When the reaction SiF4* → SiF3* + F* on Ru/Si-terminated CsCl-type RuSi(110) precovered with 3.1 Cl per nm² (0.97 nm² cell) is calculated with RPBE//rev-vdW-DF2 (remark: DFT didn't follow the whole path; it binds differently on the clean surface), the difference in gas-referenced transition-state energy between the covered and clean surfaces (covered − clean) is -0.08 eV. When Zn2SnO4 (P4122) containing 7.7×10²⁰ cm⁻³ substitutional W on Zn sites (3.12% site fraction) (charge-neutral periodic doping, site bonded to 6 oxygen atoms, cell fixed to the undoped r2SCAN lattice, dopant site symmetry 2, no spin-orbit interaction) is calculated with TASK on r2SCAN geometries (remark: the same calculation in HSE06 missed its lab check), the calculated change in Eg on adding as many electrons to the undoped host in jellium is -0.028 eV, the optical band gap widening (undoped host, same electron concentration, jellium background) is 0.858 eV, the electron effective mass from the plasma frequency (undoped host in jellium, same n) is 0.414 m₀ and the bare plasma energy of the jellium-doped host at the same electron density is 1.60 eV. We ran PBEsol on HSE06 geometries on Cr_Ti in anatase TiO2 [I4_1/amd] (charge +2, spin 1, about Cs symmetry, nucleus: Ti with 6 O at 1.86 to 2.02 Å, 3.0 Å from the atom with the most spin, mean of 2 alike) (remark: a lower, rearranged state exists; the ground state is unsure; not a gapped ground state in this method) and found that its net spin within the atom's Voronoi cell is 0.011 electrons. When an N atom (bonded to 1 N at 1.40 Å and 4 Ti at 1.99 to 2.15 Å; 2.4 Å from the defect's centre; 0.4 Å into the electrode from the electrode's outer plane) at interstitial F (2.3 Å into the electrode from the electrode's outer plane) in a stack of monoclinic HfO2(010) sandwiched between TiN(001) electrodes is calculated with LAK ΔSCF on r2SCAN geometries (remark: atoms' shifts narrowly missed their lab check; one small model of the interface; the stack has a lower, rebuilt form; includes a wider rearrangement of the stack; atoms move off their sites), the N 1s core-electron binding energy (CEBE) from the Fermi level, with one-line calibration to experiment is 397.98 eV and the N 1s BE shift vs. the mean BE inside the defect-free electrode is 1.01 eV. When MoOCl3(a) → MoCl3(a) + O(a) on the Mo(110) surface with a preadsorbed chlorine density of 8.0 atoms/nm² (1.12 nm² of surface per periodic cell) is calculated with harmonic transition-state theory on RPBE//rev-vdW-DF2 (remark: the layer rearranges into a higher form than its reference, and a lower one may exist; may be too fast, as any rise to the separated fragments isn't counted; the reactant is unbound in this method, so this means little), the log10(k1/s⁻¹), forward step, T = 200 °C is 5.3, the log10(k1/s⁻¹), forward step, T = 300 °C is 6.6 and the log10(k1/s⁻¹), forward step, T = 400 °C is 7.6. When gaseous Te(OiPr)2⁺ (doublet, cation of: diisopropoxotellurium) is calculated with ωB97X-D3(BJ), the ZPVE is 5.375 eV. When Nb_Ir in cubic IrAl [Pm-3m] is calculated with PBEsol on r2SCAN geometries (remark: not checked against measurements), the solution energy of Nb relative to bulk Nb and bulk Ir is 2.14 eV. When a shorted capacitor of tetragonal (P4mm) KNbO3 (001) between Ru-ended RuAl(001) electrodes (16 cation planes thick, ending in NbO2 below and KO above, CsCl-type RuAl strained to fit the film, abrupt single-domain model, polarized away from the top interface) is calculated with LDA on r2SCAN+rVV10 geometries (remark: the same calculation in HSE06 missed its lab check; the electrode is strained by up to 5.8%; sensitive to the k-mesh; carriers spilled into the film in r2SCAN+rVV10, so barriers and fields reflect a pinned band edge, not the interface), the electron Schottky barrier height with polarization pointing away from the interface is 0.05 eV, the n-type SBH (polarization into the interface) is -0.40 eV, the hole injection barrier at the electrode from which the polarization points away is 1.47 eV and the hole barrier height for polarization directed toward the interface is 1.93 eV. When an I atom (in I3Ti; bonded to Ti) of reacted TiI4 (split into I3Ti (on Ir and O) and I (on Ir)) on Ir(111) surface with a 1/4 ML (2×2) oxygen overlayer in fcc hollow sites (surface coverage 0.98 nm⁻²) is calculated with r2SCAN+rVV10 (remark: other products may be lower), the bonded I–Ti distance is 2.65 Å and the vertical offset Δz from the highest non-H atom of the pre-adsorption surface is 3.9 Å. We ran rev-vdW-DF2 on subsurface Cl_i beneath Co/Si-terminated CoSi2(110) (1.2 chlorine atoms per nm², in the most stable of the sites lying 2.15 to 4.3 Å under the surface) (remark: this method missed its lab check on pure metals; metastable, as a structure with a displaced host atom lies over 1 eV lower) and found that its energy of absorption per Cl atom from HCl gas, releasing ½ H2 gas (negative for exothermic uptake) is 4.68 eV and its energy with respect to surface-adsorbed Cl is 5.77 eV. When the reaction O-H* + O-Sn(iPr)(NMe2)2* → (O)2Sn(iPr)(NMe2)* + HNMe2 (later ligand exchange; following O-H* + Sn(iPr)(NMe2)3 → O-Sn(iPr)(NMe2)2* + HNMe2; the grafted Sn is bonded to one O of the surface) on amorphous SiO2 with 4.1 OH per nm² (1.45 nm² cell) is calculated with r2SCAN+rVV10 (remark: this method missed its lab check on barriers; may be largely strain; one patch of a glass that a learned potential made), the reaction barrier is 0.28 eV, the Ea,rev (from adsorbed products) is 0.51 eV and the overall barrier for reaction and desorption, taken as the largest uphill energy difference from any earlier to any later state is 0.87 eV. When Ta_In in InP (ground-state structure at each charge state q) is calculated with r²SCAN, the ΔV_rel (q = +2, EF = EV) is 0.6 Å^3, the V_rel (q = +2, EF = CBM) is 28.0 Å^3, the dΔE_f/dε for (001) in-plane biaxial strain (positive in tension), q = +2, εF = 0 at the VBM is -2 meV/% and the first derivative of the defect formation energy with respect to tensile strain, [110] uniaxial stress, q = +2, Fermi level pinned at the top of the valence band is -1 meV/%. When a Si_B-Si_B pair in hexagonal BN (at the measured lattice, charge 0, atom: Si with 3 N at 1.74 to 1.75 Å and 1 B at 2.13 Å, part of the defect) is calculated with r2SCAN ΔSCF (remark: such values missed their lab check; the frozen core may make Si's shifts 10 to 20% too large), the Si 2p XPS chemical shift vs. Si on the B site (q = +1) is -2.62 eV, the initial-state Si 2p binding-energy shift with respect to the Si_B defect with charge +1 is -2.39 eV and the core-hole screening contribution to the Si 2p binding-energy shift with respect to substitutional Si_B with charge +1 is -0.23 eV. When an O atom (neighbours Ga at 1.83 Å (which has 4 O), Ga at 1.85 Å (4 O), Zn at 1.97 Å (4 O); 3.06 Å from the defect) at an O vacancy (charge +2; the missing O was bonded to 3 Ga; nearest metals Ga at 2.7 Å, Ga at 2.7 Å, Ga at 3.3 Å, Zn at 3.3 Å and Ga at 3.3 Å) in gallium zinc oxide (amorphous, 2 Ga per 1 Zn) (1 eV line broadening, absolute energy scale set by the measured peak of ZnO) is calculated with r2SCAN with half a core hole (remark: not checked against measurements; a learned potential made the glass), the O K-edge XANES peak height (absolute cross section, peak 1 of 3) is 1.24 Mb, the maximum cross-section σ_max of O K-edge absorption peak 2 of 3 is 0.51 Mb and the O K-edge NEXAFS cross section at the 3rd of 3 maxima is 0.49 Mb. When gaseous Ti(SiH3)(OMe)3 (name: trimethoxo(silyl)titanium) is calculated with binary-encounter-Bethe (BEB) theory on G0W0 levels//ωB97X-D3(BJ) (remark: not checked against measurements), the electron-impact total ionization cross section (TICS) at 70 eV is 23.3 Å², the electron-impact total ionization cross section (TICS) at 100 eV is 22.8 Å², the electron-impact total ionization cross section (TICS) at 200 eV is 18.4 Å², the electron-impact total ionization cross section (TICS) at 500 eV is 10.9 Å² and the electron-impact total ionization cross section (TICS) at 1000 eV is 6.66 Å². When Zn replacing Ta at a ⟨100⟩ dislocation of edge character in cubic Ta [Im-3m] (⟨100⟩(011) slip system, dislocation line along ⟨011⟩, one defect every 9.3 Å along the dislocation) is calculated with GGA-PBEsol, the shortest interatomic distance to Zn at the core is 2.63 Å, the Löwdin charge on Zn at the dislocation core is 1.15 e, the distance from the dislocation core center to the most stable site is 1.3 Å and the excess Voronoi volume of the lowest-energy site, evaluated in the undecorated dislocation core is -9.6 %.